Compound, Space group, Case, Functional, Remark, Electron effective mass m* [m_0]
tetragonal AgScS2, "I-42d, #122", -, GGA-PBEsol, -, 0.84
YAgTe2, P-3m1, -, optB88-vdW, -, 0.49
orthorhombic Ag4Si2TeSSe4, "Pmc21, #26", 2/2 SL, GGA-PBEsol, doubtful: the gap is so narrow that the bands may be inverted, 0.10
monoclinic CsRb3Pt2Bi2Sb2, "Cm, #8", 2/2 SL, r²SCAN, -, 0.22
HfAuIn, F-43m, -, HLE16, -, 0.23
Rb2Al2AsP, P2/m, 1 + 1 superlattice, r²SCAN, -, 0.44
monoclinic Pb2Sn2TeSSe2, "Cm, #8", 2/2 SL, r2SCAN+rVV10, -, 0.24
tetragonal Y2TaNbO8, "I-4, #82", 1/1 SL, GGA-PBEsol, -, 2.95
tetragonal Ca2GeSiN4, "I-4, #82", -, r²SCAN, -, 0.36
rhombohedral Cu2ScAlO4, "R-3m, #166", 1/1 SL, TASK, -, 0.69
trigonal KNaCu2Te2, "P-3m1, #164", -, r²SCAN, -, 0.14
monoclinic BaSrMg2O8, "C2, #5", 1/1 SL, TASK, -, 1.47
NaRhSe2, R-3m, -, r²SCAN, -, 0.31
hexagonal NaLiB2C2, "P-6m2, #187", 2/2 SL, r²SCAN, -, 0.30
trigonal CsRbAgCuTe2, "P3m1, #156", 1/1 SL, r²SCAN, -, 0.12
monoclinic RbHTe, "P21/m, #11", -, r²SCAN, doubtful, 0.50
β-CuCNS, "R3m, #160", -, r²SCAN, -, 1.51
orthorhombic Pb2Sb2O4ICl, "Amm2, #38", -, GGA-PBEsol, -, 0.32
triclinic Ba2La2Cu2Se3S3, "P-1, #2", 2/2 SL, GGA-PBEsol, -, 0.62
monoclinic Sn2Ge2SeSTe2, "Pc, #7", 2/2 SL, GGA-PBEsol, doubtful, 0.35
tetragonal Ba2OTe, "P4/nmm, #129", -, r²SCAN, -, 0.39
orthorhombic SrLiCuO2, "Imma, #74", 1/1 SL, vdW-DF2, -, 0.78
ReAlSi, P4/nmm, -, GGA-PBEsol, doubtful, 0.49
RbAgCdSe2, I-4m2, -, MS-PBEl, -, 0.19